First-principles data

At the r2SCAN level, trigonal Au2In2Sn [P-3m1, No. 164] shows a calculated density of 10.32 g/cm³, an avg. NN distance rNN of 2.823 Å, a cell length a of 4.551 Å, a c of 6.659 Å and a mean Sn-site bond distance (CN = 6) of 2.982 Å.
At the r2SCAN level, triclinic Zn5CdS2Se4 [P1, No. 1] shows a CBM effective mass of 0.14 m_e.